Cs2Li3I5 (space group C2/m), (001) surface, ending in half a plane of Li over I, from the bulk band edges / DFT-HSE06 / electron affinity χ: 1.79 eV